| Formula | Symmetry | Functional | Volume per atom [Å3/atom] |
|---|---|---|---|
| MgVSiO4 | P4122, #91 | r2SCAN+U | 9.7 |
| NaTbS2 | Fd-3m | r2SCAN meta-GGA | 22.8 |
| YCu3O6 | I41/a, #88 | r2SCAN+U | 11.3 |
| CsKPbTiO4 | R3 | r2SCAN meta-GGA | 22.1 |
| ordered AlGe0.5Si0.5Te | P-3m1, #164 | r2SCAN+D4 | 27.8 |
| Zn3Ga8O3N8HF | Cmc21, #36 | HSE06+D3 | 11.2 |
| La2ZnO2Te2 | P42/nmc, #137 | r2SCAN meta-GGA | 23.7 |
| Zr8Si2C7 | R-3m, #166 | r2SCAN meta-GGA | 14.1 |
| CsHf2N3 | P63/mmc, #194 | r2SCAN meta-GGA | 15.3 |
| Co20B7 | I4 | r2SCAN meta-GGA | 9.3 |
| Ag21Cu3Si7BO32 | R3, #146 | r2SCAN meta-GGA | 12.6 |
| Y2Zr7O2N8 | R-3m, #166 | r2SCAN meta-GGA | 12.7 |
| HfTlB | R-3m, #166 | r2SCAN meta-GGA | 16.6 |
| PbZn(BO3)2 | P21/c | r2SCAN meta-GGA | 10.2 |
| ordered Ba1.5Sr0.5GaSbO6 | R3m, #160 | r2SCAN meta-GGA | 13.7 |
| PdGe11O24 | P1 | r2SCANh | 9.1 |
| CsRh3O6 | C2/m, #12 | r2SCAN meta-GGA | 16.9 |
| Cs2Sr2S3 | R-3m | optB86b-vdW | 33.8 |
| Li2CaMgAl2N4 | Pc, #7 | r2SCAN meta-GGA | 10.7 |
| TlIn18Sb5S36 | Pm, #6 | HSEsol | 22.8 |
| Tc3C2 | P-6m2, #187 | r2SCAN meta-GGA | 10.7 |
| CaMgAuI5 | C2/m | r2SCANh | 39.9 |
| Dy7As3Se6 | P-31m, #162 | r2SCAN meta-GGA | 27.1 |
| TaNi4Al3 | R-3m, #166 | r2SCAN meta-GGA | 12.6 |